We ran ωB97M-V/SMD//B3LYP-D4 on the InSb model cluster InCl2(H2O)-SbH2 at the second intermediate of its indium–antimony bond cleavage by HCl in aqueous medium (3 further explicit waters, etchant at 1 mol/L, its parts already together, a path on which the metal first binds the new group; at this point: with the bond whole and a new group other than water on the metal) and found that its In-Sb Wiberg bond order (bond to the leaving group) is 0.47, its intrinsic atomic orbital charge on the central In is 1.07 e and its intrinsic atomic orbital charge on the leaving Sb is 0.52 e. When the intermediate in the aqueous cleavage of the In-Sb bond of In(OH)2(H2O)-SbH2 (a cluster model of InSb) by water (3 further explicit waters, in pure water, hydrolysis; at this point: with the bond whole and no new group other than water on the metal) is calculated with ωB97M-V/SMD//B3LYP-D4, the In-Sb Wiberg bond order (bond to the leaving group) is 0.42, the intrinsic atomic orbital charge on the central In is 1.47 e and the intrinsic atomic orbital charge on the leaving Sb is 0.51 e.